Calculated properties

formula & space group & case & method & remark & result \\
\hline
H diffusing outward at the Ni(111) surface in the ferromagnetic state & - & the most weakly bound atom of an adsorbed layer of 10.5 H atoms/nm² (5 per cell), with the others left on the surface, from its most stable site 2.15 to 4.3 Å deep to that up to 2.15 Å deep & BEEF-vdW on rescaled rev-vdW-DF2 geometries & not checked against measurements & overall activation energy (no ZPE) 0.42 eV \\
bare Si(111), with adatoms and rest atoms (2×2) & - & Cl atom (bonded to Si of the surface) of reacted SiMe3Cl (split into C3H9Si (on Si) and Cl (on Si)), coverage 0.65 per nm² & PBEsol ΔSCF on r2SCAN+rVV10 geometries & its lab check passed, but had no case like this; the real surface's full reconstruction is left out; other products may be lower & Cl 2p3/2 BE (vs. E$_{vac}$ of the adsorbate-free surface, one-point calibration to experiment) 203.78 eV \\
GaN (gallium nitride) & - & complex of Zn at the Ga position and As at the N position, charge 0, spin 1/2, about Cs symmetry, nucleus: N with 3 Ga at 1.92 to 1.93 Å and 1 Zn at 1.96 Å, 3.25 Å from the atom with the most spin, mean of 2 alike & HSE06 hybrid DFT & - & smallest-magnitude principal value of the ¹⁴N hyperfine tensor 3.84 MHz; ¹⁴N principal hyperfine coupling constant (middle by magnitude) 3.89 MHz; ¹⁴N HFC tensor principal value of greatest magnitude 15.4 MHz; core-polarization contribution to the ¹⁴N isotropic hyperfine coupling constant -3.79 MHz \\
aqueous ring-opening hydrolysis of Si(NH$_{2}$)$_{2}$NH(SiH$_{2}$NH) (a cluster representing silicon nitride) via H$_{3}$PO$_{4}$-assisted Si–N cleavage at Si(NH$_{2}$)$_{2}$-NH & - & 3 further explicit waters, etchant at 1 mol/L, associative path & r2SCAN-D4/SMD//B3LYP-D4 & this method missed its lab check & ΔG of the reactant complex vs. separated reactants (25 °C) -9.8 kJ mol⁻¹; Gibbs energy of activation Δ‡G for TS1 measured from the isolated reactants (formation of the Si-O bond, 25 °C) 1.8 kJ mol⁻¹; Gibbs free energy of the first intermediate (adduct) relative to the separated reactants at 25 °C -10.2 kJ mol⁻¹; G$_{rel}$ of intermediate 2 (adduct, 25 °C, reference: reactants at infinite separation) -43.1 kJ mol⁻¹; G(TS3, H transfer) − G(isolated reactants) at 25 °C -43.0 kJ mol⁻¹; Gibbs free energy of the third intermediate (adduct) relative to the separated reactants at 25 °C -66.8 kJ mol⁻¹ \\
surface reaction (CH3)2NNH2* → CH3N(CH2)NH2* + H* over Ir(111) at a Me-amd coverage of 2.5 per nm² & - & 1.61 nm² cell, Me-amd: N,N'-dimethylacetamidinate & r2SCAN+rVV10//rev-vdW-DF2 & the same calculation in rev-vdW-DF2 missed its lab check on clean surfaces' barriers; any barrier to entering the layer is left out & energy of the activated complex relative to the reactant in the gas phase -0.59 eV \\
hydroxylated monoclinic HfO$_{2}$($\bar{1}$11) with terminal and bridging OH densities of 2.3 and 2.3 nm⁻² respectively & - & band of the Hf-O stretch of O bonded to Hf and Mo (mixed with the skeletal bend at Mo bonded to five O; the lower in wavenumber of 2 such; 3 modes per cell) at the reacting site after the step O-MoO2Cl* + H2O → O-MoO2(OH)* + HCl (earlier: MoO2Cl2 binds at O-H and loses Cl as HCl), 1.3 nm² cell & r2SCAN+rVV10 & the product may have lower forms; less sure, as it couples to atoms that were held & assigned motion's contribution to the vibrational band 48 % \\
amorphous 3:1:1 indium-gallium-zinc oxide & - & O atom (bonded to 2 In and 2 Ga; to 2 In and 1 Ga without the defect; 3.16 Å from the defect) at interstitial H (charge +1; as a hydroxyl; nearest metals Zn at 2.3 Å, In at 2.6 Å, In at 2.6 Å, In at 2.6 Å and In at 3.0 Å) & HSE06 on r2SCAN geometries & such values missed their lab check; a learned potential made the glass; the structure isn't a minimum in HSE06; includes a lasting rearrangement of the glass & nuclear quadrupole coupling constant C_Q of ¹⁷O 4.36 MHz \\
(101)-oriented α-cristobalite SiO$_{2}$ with a single-silanol surface concentration of 4.9 × 10¹⁴ cm⁻² & - & O atom (in C4H12NO3Si; bonded to 2 O) of the adsorbed product of the step O-SiMe2(NMe2)* + O3 → O-SiMe(NMe2)(OOOMe)* (earlier: SiMe2(NMe2)2 binds at O-H and loses NMe2 as HNMe2), coverage 0.61 per nm² & r2SCAN ΔSCF on r2SCAN+rVV10 geometries & its lab check passed, but had no case like this; the product may have lower forms & initial-state O 1s chemical shift referenced to the substrate signal 2.77 eV \\
initially bare Au(100), after adsorbing 11.9 I per nm² & - & 1.34 nm² cell & r2SCAN+rVV10 & a lower structure may exist; a rebuilt layer, which a real surface needn't reach & average Bader charge, before surface modification, on surface Au atoms that receive 2 added I -0.05 e; post-modification mean Bader charge of surface Au bound to 2 added I 0.04 e; starting mean length of the surviving Au–Au back bonds at surface Au to which 2 added I will be bonded 2.890 Å; post-modification average Au–Au back-bond distance (unbroken bonds) at surface Au sites with 2 added I 2.892 Å \\
interstitial O near the interfaces of SiO$_{2}$ on 4H-SiC(0001) and (000-1) & - & 0.3 Å into the 4H-SiC from interface 1, the Si face, (0001), of 4H-SiC against SiO2, bonded to 1 C + 1 Si at charge 0, bonded to 4 Si at charge -2 & r2SCAN meta-GGA & one site in one model; shallow levels aren't counted & energetically favoured defect charge q throughout the energy gap of 4H-SiC 0.00 e \\
Ru(0001), with a quarter layer of O in hcp hollows (2×2) & - & C atom (bonded to 3 H and C; C-C 1.51 Å) of intact adsorbed Hf(NEtMe)4, coverage 0.57 per nm² & PBEsol ΔSCF on r2SCAN+rVV10 geometries & its lab check passed, but had no case like this & binding energy of the C 1s photoemission line (zero at the Fermi level, calibrated using one measured line) 284.52 eV \\
gaseous Mo(NH2)2 & - & name: diamidomolybdenum & binary-encounter-Bethe (BEB) theory on G0W0 levels//ωB97X-D3(BJ) & not checked against measurements & peak electron-impact total ionization cross section (TICS) 12.7 Å²; electron energy at which the ionization cross section peaks 68 eV \\
aqueous-phase W–O bond scission in the WO$_{3}$ cluster model WO$_{2}$(OH)-OWO$_{2}$OH by HO$_{2}$⁻ without O–O cleavage in the anion & - & 3 further explicit waters, etchant at 1 mol/L, a path on which the metal first binds the new group & ωB97M-V/SMD//B3LYP-D4 & this method missed its lab check; the change with temperature is unreliable; the metal has fewer neighbors than in many solids, so may react far more easily than its film; the metal may hold too few waters; ωB97M-V's barriers on metals are below measured ones; forms with a further bridge, which can be much lower, were left out & effective activation Gibbs energy at 80 °C (maximum rise above the lowest preceding minimum, reactants included) 47.6 kJ mol⁻¹; decadic logarithm of the Eyring–Polanyi rate per bond in s⁻¹ at 80 °C with etchant at 1 mol dm⁻³ 5.8 \\
bare monoclinic ZrO2(-111) & - & ordered monolayer of the phosphonic acid C6H2F5O3P (R-PO(OH)2 → RPO3H* + H*, R = pentafluorophenyl, H* on a surface anion) & r2SCAN+rVV10 on rev-vdW-DF2 geometries & this kind of calculation missed its lab check; at one density or more, protons moved, so the layer isn't quite the equation's product & grafting density that minimizes the energy per molecule (candidates 2.25 and 3.38) 2.25 molecules/nm² \\
a-Si$_{3}$N$_{4}$ with 4.3 NH$_{2}$/nm² and 4.3 NH/nm² & - & C atom (in a molecule with no bond to the surface; bonded to 3 C and Ru; one of 2 alike) of intact adsorbed Ru(EtCp)2, coverage 0.86 per nm² & r2SCAN ΔSCF on r2SCAN+rVV10 geometries & not checked against measurements; one small patch, and a learned potential made the glass; the surface is metastable, as it has a lower form & core-level C 1s binding-energy shift (relative to C bonded to 3 C and Ru in gaseous Ru(EtCp)2) -0.96 eV; initial-state part of the C 1s shift (relative to C bonded to 3 C and Ru in gaseous Ru(EtCp)2) -0.19 eV; final-state (screening) part of the C 1s shift (relative to C bonded to 3 C and Ru in gaseous Ru(EtCp)2) -0.77 eV \\
4H-SiC & P63mc & Fe on C's site, 4H polytype, quasi-cubic (k) C site, charge +1, 1 unpaired electron, Fe relaxed off the site, like an interstitial beside a vacancy & PBEsol (partly with r2SCAN force constants) + T-matrix & not checked against measurements; the defect's scattering is probably a little low; a charged defect's resonance can depend on the cell's size; leaves out scattering by the defect's spin or reorientation; from a small supercell, whose images affect the defect strongly & f$_{res}$,min from the phonon scattering phase shifts, sharp or broad resonance 3.1 THz \\